Calculated properties

## Fe₂Co₃ in P6̄m2, No. 187, Ru replacing Fe (Ru_Fe) (site 1 of 2), 25% Ru doping
PBEsol results
remark: doubtful
N(E) within ~0.4 eV of E_F: 1.198 states/eV per atom
electron spin polarization in an energy window around E_F: -18.55 %
net μ_spin per cell: 5.376 μB
maximum atom-resolved spin moment: 1.638 μB